DFT results

rev-vdW-DF2 predicts that one Sn adatom on a bare (001)-oriented surface of the tetragonal W2N polymorph with the β-Mo2N crystal structure (remark: the surface is metastable, as it has a lower form) has a shortest distance to an W atom at the most stable adsorption site of 2.85 Å, a height above the topmost atom of the clean surface at the most stable adsorption site of 1.70 Å, a q_Bader at the most stable adsorption site of -0.12 e and an unsigned Hirshfeld spin moment of the adatom in its ground-state adsorption site of 0.00 μB.